At the r²SCAN+rVV10 level, triclinic SrAs2S4 (P1, no. 1) shows an elastic stiffness C44 of 4.3 GPa, an elastic stiffness C55 of 2.9 GPa, an elastic stiffness C66 of 16.6 GPa, an elastic stiffness C14 of 1.3 GPa, an elastic stiffness C15 of -2.6 GPa and an elastic stiffness C16 of -6.5 GPa.